With DFT (PBEsol), we obtain for ThPt<sub>3</sub>Be<sub>2</sub> (No. 191) a shear modulus of 92 GPa and a modulus of elasticity of 237 GPa. With DFT (r2SCAN), we obtain for the (110) facet of BaPtSi<sub>3</sub> (No. 107) an E<sub>vac</sub> − E<sub>F</sub> of 3.4 eV. With DFT (r2SCAN), we obtain for the H<sub>i</sub> defect in VTcSi<sub>4</sub> (No. 11) a single-atom hydrogen binding energy in the host of -0.74 eV, an excess volume of the cell with one added H atom over the pristine cell of 2.3 Å3 and a change in total magnetization of the cell upon insertion of one H atom of 0.00 μB. Calculations on Ni<sub>2</sub>ZnSi (No. 123) with a learned potential, on a structure that the potential relaxed and DFT didn't yield an equilibrium volume V<sub>0</sub> from ML force field relaxation only (no DFT relaxation) of 11.24 Å³ per atom, an E<sub>f</sub> (MLIP energy and geometry, not DFT-relaxed) of -0.370 eV/atom and a ML-potential decomposition energy (negative if stable, structure relaxed by the potential and not by DFT) of 77 meV/atom.